formula & space group & case & theory & remark & net p spin on the atom (in its PAW sphere) [electrons] \\
\hline
monoclinic ZrO2 & P21/c & F on O's site next to interstitial F, charge +1, spin 1/2, on the O site with 3 Zr at a mean 2.09 Å, about C1 symmetry, nucleus: O with 1 F at 2.09 Å and 3 Zr at 2.16 to 2.29 Å, with the most spin & DFT-HSE06 & - & 0.656 \\
monoclinic HfO2 & P21/c & Si on Hf's site next to Si on Hf's site, charge -1, spin 1/2, about C1 symmetry, nucleus: O with 3 Hf at 2.11 to 2.21 Å, 2.59 Å from the atom with the most spin & DFT-HSE06 & this charge is never the stable one & 0.032 \\
α-Al$_{2}$O$_{3}$ & - & calcium–germanium complex (Ca$_{\mathrm{Al}}$–Ge$_{\mathrm{Al}}$), charge +2, spin 1, about C1 symmetry, nucleus: O with 3 Al at 1.86 to 1.94 Å, 1 O at 2.13 Å and 1 Ca at 2.15 Å, 5.82 Å from the atom with the most spin & DFT-HSE06 & - & 0.375 \\
wurtzite AlN & - & magnesium–vacancy complex (Mg$_{\mathrm{Al}}$–V$_{\mathrm{Al}}$), charge -1, spin 3/2, about Cs symmetry, nucleus: N with 3 Al at 1.86 to 1.89 Å, 3.49 Å from the atom with the most spin, mean of 2 alike & DFT-HSE06 & - & 0.484 \\